formula; space group; case; functional; remark; result; observed
MgAsP; Pna21; -; mBEEF; -; orientationally averaged effective hole mass (harmonic average) 0.953 m_0; -
hexagonal CdTe; -; shear strain of +4.5% between the [0001] and [11-20] directions; DFT (r2SCAN); -; "orientationally averaged effective hole mass (harmonic average) 0.261 m_0; strain energy 2.596 meV/atom; shear component of the stress tensor 0.519 GPa"; unstrained CdTe (zincblende, F-43m): hole mass 0.66 m_e
C6H8N2O2; P21/c; at 4 GPa; rVV10; -; orientationally averaged effective hole mass (harmonic average) 2.101 m_0; -
wurtzite GaAs; P63mc; -1.5% biaxial strain in the (11-20) plane; MS2; -; orientationally averaged effective hole mass (harmonic average) 0.151 m_0; unstrained GaAs (phase not stated): hole mass 0.082 m_e (4 K)
Cs2CoSeSF; Cm; -; BEEF-vdW; doubtful; orientationally averaged effective hole mass (harmonic average) 2.907 m_0; -
Ba2PbZr3O9; C2; -; DFT (r2SCAN); doubtful; orientationally averaged effective hole mass (harmonic average) 1.460 m_0; -
La2CI2; P-3m1; -; rev-vdW-DF2; doubtful: the gap is so narrow that the bands may be inverted; orientationally averaged effective hole mass (harmonic average) 1.615 m_0; -
ordered Sn1.5SiGe0.5N4; Cm; P = 5 GPa; MVS; -; orientationally averaged effective hole mass (harmonic average) 0.720 m_0; -